| compound | symmetry | system | method | result |
|---|---|---|---|---|
| Y2TaSbO8 | P2 | - | PW91 | E_form -2.95 eV atom⁻¹ |
| 2H-WSe2 | P63/mmc | Sb substituting for W, 1 in 8 | MACE-MPA-0+D3(BJ) (machine-learned potential) | substitution energy E_sub 3.07 eV |
| WMoN2 | Pmm2 | (110) surface, 9.1 Å film | DFT (LDA) | DOS within ~0.2 eV of EF 0.665 states/eV per atom |
| YInSi2O7 | C2 | - | MACE-MPA-0 (machine-learned potential) | polycrystalline transverse sound velocity 3.669 km s⁻¹; θD^el 520.9 K |